Task: estimate the GGA-PBEsol result for RbTaF3 [No. 221] (-2.25% biaxial strain in the (001) plane, other dimensions held) (remark: without LO-TO splitting).
Answer: top optical phonon 508 cm⁻¹